First-principles data

In2Te in C2/m, (100) surface, 12.5 Å film | DFT (PBEsol) | electron work function: 4.00 eV
Al2In2P3As in P3m1, #156, Si-on-Al substitution (Si(Al)) (next to 1 As and 3 P), 1 in 8 | DFT (PBEsol) (remark: doubtful: the moment doesn't fit the electron count, so bands are partly filled on this k-mesh) | net magnetic moment of the simulation cell (spin only): 0.556 Bohr magnetons | highest spin magnetic moment among all atomic sites: 0.095 Bohr magnetons
SrH2S2 in P-3m1, #164, sheet, 1 layer | PET-OMat-S+D3(BJ) (machine-learned potential) | cleavage energy Ecl: 0.33 J m⁻²
SnZrS4 in Pmn2_1, #31, sheet, 2 layers | HSE12s | computed lowest direct bandgap: 1.786 eV